Formula; Symmetry; Method; Result
Bi2BeCs4; R-3m; r2SCAN+rVV10; "hole mass (in the ab plane) 1.9 m_e; hole mass (along c) 1.5 m_e"
Zn3AuNi2; P4/mmm; r2SCAN meta-GGA; "mean Bader charge (Ni) -0.25 e; mean Bader charge (Au) -0.45 e; mean Bader charge (Zn) 0.32 e"
ReBa2LiN4; P21/m; r2SCAN meta-GGA; "electron mass (along c) 0.44 m_e; electron mass (along b) 0.65 m_e; electron mass (normal to the bc plane) 2.8 m_e"
CrKAs2O7; P-1; r2SCAN+U; "electrons per atom (filled shells, K 3p) 6.0; band centre from the valence band top (filled shells, K 3p) -11.91 eV; electrons per atom (filled shells, Cr 3d) 4.0; band centre from the valence band top (filled shells, Cr 3d) -1.88 eV; electrons per atom (filled shells, As 4s) 0.5; band centre from the valence band top (filled shells, As 4s) -9.32 eV"
C4H21NO6; P21/m; r2SCAN+rVV10; "hole mass (along a) 3.3 m_e; hole mass (along b) 12 m_e"
Bi2Pd4Sr; P42/mnm; r2SCAN meta-GGA; states at the Fermi level 0.41 per eV per atom
PtGdSbO6; P312; r2SCAN meta-GGA; "electron mass (in the ab plane) 2.6 m_e; electron mass (along c) 3.6 m_e"
CsGaCl4; Pnma; r2SCAN+rVV10; "elastic constant (C44) 3.9 GPa; elastic constant (C55) 8.2 GPa; elastic constant (C66) 1.3 GPa"
Mn6O5F7; Amm2; r2SCAN+U; states at the Fermi level 0.11 per eV per atom
Rh6ScSiP3; P-6; r2SCAN meta-GGA; "mean Bader charge (Sc) 1.71 e; mean Bader charge (Rh) -0.32 e; mean Bader charge (Si) 0.78 e; mean Bader charge (P) -0.18 e"
FeNa5Cl8; Cmmm; r2SCAN+U+rVV10; formation energy -1.79 eV/atom
NpTl3Li2S6; C2/m; HSE06 hybrid DFT; calculated band gap 1.63 eV
In2NiLi3O6; C2/m; HSE06 hybrid DFT; sizes of the largest moments within atomic spheres (Ni) 0.89 μB
MnAl2Te4; P-42m; r2SCAN+rVV10; "nearest neighbours (Al–Te) 2.64 Å; nearest neighbours (Mn–Te) 2.72 Å"
TaIn2Br8; P-1; r2SCAN+rVV10; "electron mass within layers 0.26 m_e; electron density of states mass 1.2 m_e; effective density of conduction states at 300 K 3.3e+19 per cm³; distance to the next conduction band of its spin 0.36 eV; hole mass 1.1 m_e; hole mass within layers 0.74 m_e"
Pd4RhCa5; P4/mmm; r2SCAN meta-GGA; "colour CIELAB (L*) 84; colour CIELAB (a*) -1; colour CIELAB (b*) 12; colour CIELAB (C*) 12"